At the PBEsol on HSE06 geometries level, Cr on C's site in C [Fd-3m] (charge -1, spin 1/2, about D2d symmetry, nucleus: C with 4 C at 1.54 to 1.56 Å, 2.96 Å from the atom with the most spin, mean of 4 alike) shows an isotropic ¹³C hyperfine coupling constant of 0.80 MHz, an axial component b of the carbon-13 hyperfine tensor (A∥ = a + 2b) of 0.85 MHz and an atomic spin population (Voronoi partitioning) of 0.001 electrons. At the r2SCAN on HSE06 geometries level, platinum at an interstitial site in 4H-silicon carbide [No. 186] (4H polytype, charge -1, spin 1/2, about C1 symmetry, nucleus: C with 4 Si at 1.85 to 1.89 Å, 1.85 Å from the atom with the most spin) (remark: in a test radical the isotropic part was over 25% off the all-electron value) shows an isotropic ¹³C hyperfine coupling constant of 31.9 MHz and an axial component b of the carbon-13 hyperfine tensor (A∥ = a + 2b) of 4.18 MHz.